HSE gives the (0001) surface of MgSb4Te7 in P-3m1 (ending in Te over Sb, Te and Mg, from the bulk band edges) an electron affinity of 4.12 eV.
DD-RSH-CAM gives N on O's site in La2Ti2SiO9 in C2/m (site 4i at 0.47 0 0.81) a (3+/2+) level relative to the valence band maximum of 2.09 eV and a (3+/2+) level's depth below the conduction band minimum of 3.45 eV.
r2SCAN with HSE06 band edges predicts that antisite Sn on the Ca sublattice in CaSn(BO3)2 in R-3, no. 148 (remark: further charges may be stable) has a ZPL (e⁻ capture at q = +1) of 3.03 eV, a relaxation energy E_rel (electron capture, initial charge +1) of 1.18 eV, a ⟨ħω⟩ (e⁻ capture, initial q = +1) of 66 meV, a S (Huang–Rhys, lower bound) for e⁻ capture at q = +1 of 17.9, a classical NMP barrier (e⁻ capture, initial charge state +1) of 0.72 eV and a vertical emission energy for radiative electron capture by the +1 state of 1.84 eV.
r2SCAN with HSE06 band edges predicts that Li on Sr's site in Sr3InRhO6 in R-3c (remark: further charges may be stable) has a 300 K emission peak width (FWHM) for capture of a CBM electron by the 0 charge state of 0.52 eV.
r2SCAN with HSE06 band edges gives B replacing C in Ho2Si4CN6 in P21/c, no. 14 (remark: further charges may be stable) an unpaired-spin count for q = 0 of 1 and an unpaired-spin count for q = -1 of 0.00.
HSE gives F on O's site in CsSb(PO4)2 in P-3 (site 2d at 1/3 2/3 0.15) a (+/-) level relative to the valence band maximum of 3.28 eV and a (+/-) level's depth below the conduction band minimum of 1.96 eV.
r2SCAN+rVV10 gives a neutral W vacancy in WMoS4 in Cmm2, no. 35 (W-rich) a defect formation enthalpy ΔH_f of 7.13 eV.
r2SCAN+rVV10 with HSE06 band edges gives a Te vacancy in HgZnTe2 in P-4m2, no. 115 (in the growth that favours it most) (remark: further charges may be stable) a formation energy E_f of the defect with charge +2 for a Fermi level at the top of the valence band of 1.09 eV, a formation energy E_f of the defect with charge 0 for a Fermi level at the top of the valence band of 1.43 eV, a formation energy E_f of the defect with charge -1 for a Fermi level at the top of the valence band of 2.57 eV, a formation energy E_f of the defect with charge -2 for a Fermi level at the top of the valence band of 3.77 eV and a formation energy E_f of the defect with charge -3 for a Fermi level at the top of the valence band of 4.96 eV.